DFT results

HISS run on Mn2FeSn in F-43m, (1 1 0) face, 8.4 Å thick finished: D(E) averaged from about 0.2 eV below to about 0.2 eV above EF = 0.278 states/eV per atom, spin polarization near the Fermi level = 5.74 %, largest single-site spin moment (m_max) = 4.434 μ_B
SG4 run on Sc2ZrAl6 in P6/mmm, (10-10) face, 6.6 Å thick finished: D(E) averaged from about 0.2 eV below to about 0.2 eV above EF = 0.625 states/eV per atom